* Mo(110)/LiF(001) interface: r²SCAN+rVV10 (remark: this method failed a lab check: a work of adhesion's change between two substrates) interfacial cleavage energy 0.36 J/m2, Wad (capped at 2γ_metal) 0.36 J/m2, equilibrium contact angle 153 °
* IrPb–Al₂O₃ interface: r2SCAN meta-GGA (remark: a learned potential made the glass; this method failed a lab check: effective work function on HfO₂) EWF 4.094 eV
* BaS(100) on a Bi₂OS₂(001) substrate: r²SCAN+rVV10 work of separation (WoS) 0.39 J/m2, d_min (film–substrate) 3.36 angstrom, dipole-induced potential shift at the interface -0.64 eV
* R-3m Sb(0001) on Fd-3m LaPt2(111): r²SCAN+rVV10 work of separation (WoS) 1.62 J/m2, d_min (film–substrate) 2.63 angstrom, Φ(film) − Φ(substrate) 1.66 eV